Calculated properties

crystal & system & functional & remark & stable charge across the gap of Si [e] \\
\hline
an O vacancy near the interface of SiO2 on Si(110) & 2.6 Å into the amorphous SiO2 from interface 2, at a site bonded to 2 Si & r²SCAN & one site in one model; shallow levels aren't counted & 0.00 \\